Computed values

* NaHTe (P2<sub>1</sub>/m): r2SCAN+rVV10 with the gap of HSE06, with independent particles extinction coefficient k of the film at 193 nm 1.40, index of refraction of the film at 193 nm 2.17
* CaCuPt<sub>2</sub>O<sub>6</sub> (Cmmm): DFT-r2SCAN maximum local magnetic moment 0.57 μB, saturation magnetization 0.00 T, magnetic energy difference ΔE = E<sub>other</sub> − E<sub>FM</sub> (lowest-energy other order) -8 meV per magnetic atom
* MnScGaS<sub>4</sub> (Pnma), gap: HSE06, wavelength: 589, thickness: 500: DFT-r2SCAN calculated E<sub>P</sub> at the smallest direct gap 0.01 eV
* BaW<sub>2</sub>N<sub>4</sub> (Pmm2), spin-restricted: DFT-r2SCAN mass density 9.14 g/cm3, crystal binding energy relative to isolated atoms 5.94 eV per atom, electronic density of states at the Fermi level N(E<sub>F</sub>) 0.163 per eV per atom
* LiTi<sub>4</sub>O<sub>5</sub> (I4/m): DFT-r2SCAN net magnetic moment μ 0.00 μB per atom
* SiO(SeO3) (Pnma): DD-r2SCANH with spin-orbit coupling E<sub>g</sub>^dir − E<sub>g</sub> (DD-r2SCANH) 0.04 eV
* MgSiAs<sub>2</sub> (Pna2<sub>1</sub>): r2SCAN, quasi-harmonic to first order mean linear thermal expansion coefficient at 300 K from r2SCAN 5.3 10⁻⁶/K, average linear thermal expansion coefficient from 300 to 1000 K calculated with r2SCAN 6.1 10⁻⁶/K, thermodynamic Gruneisen parameter γ<sub>th</sub> at T = 300 K from the r2SCAN meta-GGA 0.65, (∂P/∂T)_V at 300 K (r2SCAN) 1.02 MPa/K, r2SCAN a-axis CTE at 300 K 3.4 10⁻⁶/K, axial thermal expansivity along b at T = 300 K from r²SCAN 9.1 10⁻⁶/K
* Ir<sub>2</sub>Pt<sub>6</sub>BeSi<sub>3</sub>(11-20) surface (R3m): DFT-r2SCAN surface energy γ 2.05 J/m2
* BaFe4P12 (Im-3): DFT-r2SCAN square root of the Fermi-surface average of v_F² 1.94 10⁵ m/s
* BeGeN<sub>2</sub> (Pna2<sub>1</sub>): TASK excess of the minimum direct energy gap over E<sub>g</sub> (DFT, TASK functional) 0.00 eV
* Zr<sub>8</sub>N<sub>7</sub> (Fm-3m): anisotropic Eliashberg theory in r2SCAN r2SCAN superconducting critical temperature from the anisotropic Eliashberg equations 9.2 K
* Cd<sub>2</sub>ZnAs<sub>6</sub> (F222): DFT-HSE06 calculated energy gap 0.96 eV
* CsNbWTe<sub>4</sub> (Pbcm), temperature: 600, bands: hse06, carriers: holes, doping: 19: strained cells' levels (r2SCAN, without spin-orbit coupling) hole deformation potential 1.0 eV
* ZrCuPS (P3m1): HSE06 with spin-orbit coupling difference between the direct and fundamental band gaps (HSE06+SOC) 0.50 eV, SOC-induced band gap narrowing (HSE06) 0.01 eV
* kyanite (Al<sub>2</sub>SiO<sub>5</sub>), temperature: 300: Boltzmann equation in PET-MAD, on a structure that the potential relaxed and DFT didn't off-diagonal share of the lattice thermal conductivity at 300 K in an MLIP-based BTE calculation 3.94 %, four-phonon scattering rate normalized to the total rate for heat-carrying phonons at 300 K (BTE with MLP force constants) 2.4 %, phonon mean free path at 50% cumulative lattice thermal conductivity at 300 K (BTE, machine-learning potential) 61.0 nm, lattice thermal conductivity κ<sub>a</sub> at 300 K (Boltzmann transport, ML potential) 19.82 W/m·K, b-axis lattice thermal conductivity at 300 K (machine-learned interatomic potential, phonon BTE) 21.96 W/m·K, κ<sub>ph</sub> ∥ c (300 K, BTE, ML potential) 22.03 W/m·K [observed: thermal conductivity 14.2 W/(m K) (kyanite, polycrystal, 298 K)]
* AlSb (Pm-3n), (211) surface: DFT-r2SCAN surface energy γ 0.37 J/m2